DFT results

1. HgZn3STe3 [P3m1], +2.4% biaxial strain in the (10-10) plane, other dimensions held: DFT (r2SCAN) theoretical band gap 0.00 eV
2. MgPdGa [I4mm]: SCAN+rVV10 average volume per atom 15.5 Å3/atom
3. Lu5C [R-3m]: DFT-PBEsol theoretical band gap 0.00 eV
4. Zn4SeTe3 [P3m1]: Stillinger-Weber (force field) average volume per atom 26.9 Å3/atom
5. RbKAlF5 [Pmmm]: DD-RSH-CAM+SOC theoretical band gap 13.47 eV
6. Au3TaTe4 [P-43m]: DFT-PBEsol theoretical smallest valence-to-conduction band gap at the same k-point 1.326 eV
7. wurtzite AlP [P63mc], -1.6% biaxial strain in the (0001) plane: DFT (r2SCAN) wavenumber of the lowest-lying optical phonon at the Brillouin zone centre (negative if imaginary) 110.1 cm^-1, isotropic average of the lattice thermal conductivity tensor at 300 K 102.8 W m⁻¹ K⁻¹, in-plane (⊥ c) lattice thermal conductivity at 300 K 104.8 W m⁻¹ K⁻¹, κL,c(300 K) 98.65 W m⁻¹ K⁻¹, κl,avg (300 K, no isotope scattering) 102.8 W m⁻¹ K⁻¹ [experimental value: unstrained AlP (zincblende, F-43m): thermal conductivity 90 W/(m K) (298 K)]
8. Ir3Zn [Cmmm]: DFT-PBEsol Voigt-Reuss-Hill Poisson ratio ν_VRH 0.309, longitudinal wave velocity of the polycrystalline aggregate 5.044 km s⁻¹, speed of sound (shear waves, polycrystal) 2.653 km s⁻¹, Debye temperature derived from elastic moduli 367.4 K
9. K2AcLaO4 [P2/m]: DFT-PBEsol K0 66 GPa
10. Cu4S3O [I-42m], at 5 GPa: DFT (r2SCAN) (remark: without LO-TO splitting) top zone-centre optical mode 427 cm^-1
11. Ba4Sr2Te5S [Cm]: TM hole effective mass (harmonic mean over directions) 0.454 mₑ
12. Pt2CuAl [P4/mmm]: DFT-PBEsol phonon-limited basal-plane resistivity at 300 K 12.37 μΩ cm, 300 K lattice-scattering resistivity along c 9.761 μΩ cm, electron-phonon coupling constant λ 0.161, mean free path le of conduction electrons at 300 K 19.60 nm